First-principles data

r²SCAN predicts that Pd8Al7Ir (space group P1, #1) (far pair) has a d_min(Ir–Ir) of 4.872 angstrom.